Ga3Rh2Ti3 (P-62m, hexagonal) | r2SCAN | energy width ΔE of the hyperbolic window: 0.00 eV | average interband contribution to Im(ε) in the 800–2500 nm range: 55
Ga2PdSrGe (Cmcm, orthorhombic) | r2SCAN | energy width ΔE of the hyperbolic window: 0.00 eV | average interband contribution to Im(ε) in the 800–2500 nm range: 31
SnMg4 (Imma, orthorhombic) | r2SCAN | energy width ΔE of the hyperbolic window: 0.00 eV | average interband contribution to Im(ε) in the 800–2500 nm range: 80
SnZn3Au4Ca2 (P-4m2, tetragonal) | r2SCAN | energy width ΔE of the hyperbolic window: 0.00 eV | average interband contribution to Im(ε) in the 800–2500 nm range: 51
VTiCAs (P-6m2, hexagonal) | r2SCAN | energy width ΔE of the hyperbolic window: 0.00 eV | average interband contribution to Im(ε) in the 800–2500 nm range: 43
Al2CuZr6 (P-62m, hexagonal) | r2SCAN | energy width ΔE of the hyperbolic window: 0.00 eV | average interband contribution to Im(ε) in the 800–2500 nm range: 26
Al2Ga2Ag3 (C2/m, monoclinic) | r2SCAN | energy width ΔE of the hyperbolic window: 0.00 eV | average interband contribution to Im(ε) in the 800–2500 nm range: 39
LiNa2As2 (C2/m, monoclinic) | r2SCAN | energy width ΔE of the hyperbolic window: 0.44 eV | average interband contribution to Im(ε) in the 800–2500 nm range: 3.5
Ga2ZnCu5 (I4/mmm, tetragonal) | r2SCAN | energy width ΔE of the hyperbolic window: 0.00 eV | average interband contribution to Im(ε) in the 800–2500 nm range: 15
NiSc6Se2 (P-62m, hexagonal) | r2SCAN | energy width ΔE of the hyperbolic window: 0.00 eV | average interband contribution to Im(ε) in the 800–2500 nm range: 30
SnInPdMg (P3m1, trigonal) | r2SCAN | energy width ΔE of the hyperbolic window: 0.00 eV | average interband contribution to Im(ε) in the 800–2500 nm range: 18
Ag4NaBr6 (Amm2, orthorhombic) | r²SCAN+rVV10 | energy width ΔE of the hyperbolic window: 0.85 eV | average interband contribution to Im(ε) in the 800–2500 nm range: 4.7
Ga3ZnPd4Y2 (P-4m2, tetragonal) | r2SCAN | energy width ΔE of the hyperbolic window: 0.00 eV | average interband contribution to Im(ε) in the 800–2500 nm range: 40
AuTe2Se (C2/m, monoclinic) | r²SCAN+rVV10 | energy width ΔE of the hyperbolic window: 0.00 eV | average interband contribution to Im(ε) in the 800–2500 nm range: 55
AuPtSe4 (C2/m, monoclinic) | r²SCAN+rVV10 | energy width ΔE of the hyperbolic window: 0.00 eV | average interband contribution to Im(ε) in the 800–2500 nm range: 44
CuZrSnS4 (Imma) | r2SCAN | energy width ΔE of the hyperbolic window: 0.06 eV | average interband contribution to Im(ε) in the 800–2500 nm range: 4.0
Zn5AgPd2 (I4/mmm, tetragonal) | r2SCAN | energy width ΔE of the hyperbolic window: 0.00 eV | average interband contribution to Im(ε) in the 800–2500 nm range: 21
NiSc (Pnma, orthorhombic) | r2SCAN | energy width ΔE of the hyperbolic window: 0.00 eV | average interband contribution to Im(ε) in the 800–2500 nm range: 39
Ni4CaAsP2 (P4/mmm, tetragonal) | r2SCAN | energy width ΔE of the hyperbolic window: 0.00 eV | average interband contribution to Im(ε) in the 800–2500 nm range: 24
AuNi9Nb2 (P4/mmm, tetragonal) | r2SCAN | energy width ΔE of the hyperbolic window: 0.00 eV | average interband contribution to Im(ε) in the 800–2500 nm range: 56
InZn2Pd2 (P4/mbm, tetragonal) | r2SCAN | energy width ΔE of the hyperbolic window: 0.00 eV | average interband contribution to Im(ε) in the 800–2500 nm range: 17
Ni4Ca3As4 (Immm, orthorhombic) | r2SCAN | energy width ΔE of the hyperbolic window: 0.00 eV | average interband contribution to Im(ε) in the 800–2500 nm range: 20
Al4GaAg (P21/m, monoclinic) | r2SCAN | energy width ΔE of the hyperbolic window: 0.00 eV | average interband contribution to Im(ε) in the 800–2500 nm range: 94
Ag3Pt9B5 (P-62m, hexagonal) | r2SCAN | energy width ΔE of the hyperbolic window: 0.00 eV | average interband contribution to Im(ε) in the 800–2500 nm range: 41